Crystal	System	Method	Remark	Result
unsupported (001) nanosheet comprising 8 cationic layers of orthorhombic Pca21-HfO2	polar c axis, 2 O replaced by 2 F apiece on each surface per 26 Å² cell, faces labeled by the as-cut polarization	r2SCAN+rVV10	not checked against measurements; the film left that phase as it relaxed, and what it became depends on the search	average bond distance in metal layer 7 counting from the positively polarised surface 2.111 angstrom; average bond distance in metal layer 8 counting from the positively polarised surface 2.077 angstrom
a free-standing (101) film of 10 cation layers cut from polar orthorhombic (Pca21) Hf0.5Zr0.5O2	polar axis c, Hf and Zr in alternate planes, bare	r2SCAN+rVV10	not checked against measurements	average bond distance in metal layer 7 counting from the positively polarised surface 2.123 angstrom; average bond distance in metal layer 8 counting from the positively polarised surface 2.131 angstrom; average bond distance in metal layer 9 counting from the positively polarised surface 2.107 angstrom; average bond distance in metal layer 10 counting from the positively polarised surface 2.060 angstrom